First-principles data

1. Na3I2Cl (Immm): r2SCAN+rVV10 me* 0.32 m_e
2. CaNdInBr6 (P-31c): r2SCAN+rVV10 me* 1.60 m_e
3. ordered Sr0.5Ca0.5AlSiN3 (P1): r2SCAN me* 1.80 m_e
4. MgMn2(PO4)2 (P-1): r2SCAN+U me* 0.52 m_e
5. C15H18O4S (P-1): r2SCAN+rVV10 me* 26.00 m_e
6. TaMo2O6 (P4_2nm): r2SCAN+U me* 6.00 m_e
7. AlCr2VS6 (R3): r2SCAN me* 3.80 m_e
8. ordered Ba0.75Sr0.25Cl2 (I4/mmm): r2SCAN+rVV10 me* 0.85 m_e
9. Sr2BiCoO6 (I4/m): r2SCAN+U me* 0.53 m_e
10. Ca2AsI (R-3m): r2SCAN+rVV10 me* 0.45 m_e
11. ordered KNa0.5Li0.5Te (Ibam): r2SCAN+rVV10 me* 0.26 m_e
12. KAgO (I4/mmm): r2SCAN me* 0.70 m_e
13. Na3CeY2O6 (C2/m): r2SCAN+U me* 1.30 m_e
14. thiazyl fluoride trimer (N3S3F3) (R-3): r2SCAN+rVV10 me* 3.40 m_e
15. Rb2PuAs2O6 (C2/m): r2SCAN me* 7.10 m_e
16. Rb2NaPuO4 (P2/m): r2SCAN me* 22.00 m_e
17. PbYCuSe3 (Cmcm): r2SCAN me* 0.59 m_e
18. FeC4O4·2H2O (R-3): r2SCAN+U+rVV10 me* 5.80 m_e
19. TlF (P4/nmm): r2SCAN+rVV10 me* 0.36 m_e
20. Li4Ba3As4 (Immm): r2SCAN me* 0.46 m_e
21. CuScSnSe3 (P21/m): r2SCAN me* 0.81 m_e
22. FeTeS (Pmn21): r2SCAN me* 1.20 m_e
23. C2H5ClN6PbS (P21/c): r2SCAN+rVV10 me* 3.50 m_e
24. TlV2S4 (Imm2): r2SCAN me* 2.50 m_e